{"compound": "CuBeSe2", "space_group": "No. 122", "system": "under uniaxial strain of +0.5% in the [110] direction", "method": "PBEsol", "density of states within about 0.2 eV of the Fermi energy [states/eV per atom]": 0.662, "strain energy [meV per atom]": 0.064, "tension-positive uniaxial stress [GPa]": 0.346}